DFT results

Mg<sub>2</sub>ScVO<sub>6</sub> [R3, #146] by DFT-PBEsol -> volume 10.3 Å³ per atom
NbWZr<sub>2</sub>S<sub>8</sub> [P3m1, #156], pressure: 1.5 GPa by r2SCAN+D3(BJ) -> density of states within about 0.4 eV of the Fermi level 0.316 states/eV per atom
Co<sub>5</sub>Ru<sub>4</sub>Ni [P3m1, #156] by MACE-MPA-0 (machine-learned potential) (remark: without LO-TO splitting) -> top optical phonon 250 cm⁻¹
LiYbTe<sub>2</sub> [Fd-3m, #227] by DFT-r2SCAN -> volume 27.9 Å³ per atom
lithium scandate (LiScO<sub>2</sub>) [R-3m, #166] by r2SCAN+D3(BJ) -> energy of formation -3.11 eV per atom
TaMo<sub>2</sub>O<sub>8</sub> [C2/m, #12] by DFT (LDA) -> density of states within about 0.4 eV of the Fermi level 0.233 states/eV per atom
Cu4Zn2SiGeS4Te4 [Amm2] by DFT-HSE06 -> calculated smallest direct gap 0.556 eV
BaSrAu<sub>3</sub> [Amm2, #38] by DFT-r2SCAN -> longest distance from Au to its first shell of neighbours 3.471 Å
Ca<sub>2</sub>Co<sub>3</sub>Cd [R-3m, #166], 120° magnetic order by DFT-r2SCAN -> net moment 0.00 μB per atom
Ca<sub>2</sub>CdO<sub>3</sub> [P-3m1, #164] by DFT-HSE06 -> energy of formation -2.39 eV per atom
C<sub>16</sub>H<sub>28</sub>N<sub>2</sub>S<sub>2</sub>Zn [C2, #5] by r2SCAN+D3(BJ) -> calculated smallest direct gap 2.446 eV
MoZn<sub>12</sub> [Im-3, #204] by DFT-PBEsol -> density of states within about 0.4 eV of the Fermi level 0.320 states/eV per atom